We ran MACE-MPA-0 (machine-learned potential) on hexagonal strontium manganite [P63/mmc] (remark: not the ground state) and found that its volume is 12.9 A^3/atom. We ran PET-MAD-S 1.6 (machine-learned potential) on orthorhombic GeScSbS4 [F222] and found that its volume is 21.9 A^3/atom. When tetragonal sodium tetrathiostannate [P-421c] is calculated with PET-OMAD-S (machine-learned potential), the volume is 23.5 A^3/atom. We ran r2SCAN+D3(BJ)-ATM on tetragonal HfZrGeTiO8 [I-4] and found that its volume is 10.3 A^3/atom.